Simulation summary

We ran r2SCAN ΔSCF on r2SCAN+rVV10 geometries on a surface Ag atom (bonded to 9 Ag, and to Mo of the adsorbate; 0.2 Å below the adsorbate-free surface's top heavy atom) beside the adsorbed product of the step MoCl5 → MoCl4* + Cl* on bare Ag(111) slab (adsorbate coverage of 0.87 per nm²) (remark: its lab check passed, but had no case like this; may be in another magnetic state; the product may have lower forms) and found that its core-level Ag 3d5/2 binding energy (from the Fermi level, calibrated to one measured line) is 366.78 eV, its core-level Ag 3d5/2 binding-energy shift (relative to the substrate's own line) is -1.53 eV, its initial-state part of the Ag 3d5/2 shift (relative to the substrate's own line) is 0.09 eV and its final-state (screening) part of the Ag 3d5/2 shift (relative to the substrate's own line) is -1.62 eV.